Computed values

Calculations on the Cl⁺ + I + 2e⁻ channel in the electron ionization of gas-phase ICl with ωB97M-V//ωB97X-D3(BJ) (remark: not checked against measurements) yield a 0 K thermochemical threshold energy of 15.02 eV.